PBE+D3(BJ) gives a neutral Se self-interstitial (Se$_{i}$) in bismuth selenoiodide (BiSeI) (Pnma) (relative to the pure elements, supercell of 24 atoms) an E$_{f}$ of 1.5 eV.
r2SCAN+rVV10 gives TiV$_{2}$WO$_{10}$ (Pmn2$_{1}$) (remark: doubtful) a m$_{h}$* (harmonic average over directions) of 2.156 m₀.
PBE gives the (11-20) ZrRuN$_{2}$ surface (R-3m) (slab thickness = 8.3 Å) an E$_{vac}$ − E$_{F}$ of 3.9 eV.
PBE gives an In-on-Hf substitution (In$_{Hf}$) in zircon-type hafnium silicate (sublattice concentration 1/6) a lattice constant a of 6.647 Å, a length of lattice vector c of 6.034 Å, a ⟨d⟩ from the doped site to its 8 NNs of 2.280 Å and a change in average atomic volume of 1.250 %.